Task: estimate the r2SCAN result for Mg₂SnF₆ [P3̄1m, #162].
Answer: bulk modulus K 75 GPa

Task: estimate the r2SCAN result for ZrCoGa [P-62m].
Answer: bulk modulus K 144 GPa

Task: estimate the r2SCAN result for Hf7SiO16 [P1].
Answer: bulk modulus K 172 GPa

Task: estimate the r2SCAN+U result for Ruddlesden-Popper Sr3Cr2O7 [I4/mmm].
Answer: bulk modulus K 149 GPa

Task: estimate the r2SCAN result for NaBaNb₂O₆ [P4/mmm, #123].
Answer: bulk modulus K 191 GPa

Q: What does r2SCAN give for Li2S2O7 [Pnma]?
A: The bulk modulus K is 39 GPa.

Q: What does r2SCAN give for CuGeON [Pmc2₁, #26]?
A: The bulk modulus K is 79 GPa.

Q: What does r2SCAN give for GaAlO3 [R32]?
A: The bulk modulus K is 246 GPa.

Q: What does r2SCAN give for Hf₃SnO₈ [P1, #1]?
A: The bulk modulus K is 215 GPa.

Q: What does r2SCAN+rVV10 give for SbAsTeSe2 [R3m]?
A: The bulk modulus K is 36 GPa.

Task: estimate the r2SCAN+rVV10 result for Cs₂ZnTe₂ [Ibam, #72].
Answer: bulk modulus K 18 GPa

Q: What does r2SCAN give for sulvanite Cu₃NbS₄ [P4̄3m, #215]?
A: The bulk modulus K is 43 GPa.

Task: estimate the r2SCAN result for Ti4Ta2C5 [C2] (no spin).
Answer: bulk modulus K 237 GPa

Q: What does r2SCAN+U give for Sr₂CeMnO₆ [P2₁/c, #14]?
A: The bulk modulus K is 152 GPa.

Q: What does r2SCAN give for NaScHfO₄ [Pmc2₁, #26]?
A: The bulk modulus K is 127 GPa.

Q: What does r2SCAN give for Nb₃SeS₃ [P6₃/m, #176]?
A: The bulk modulus K is 85 GPa.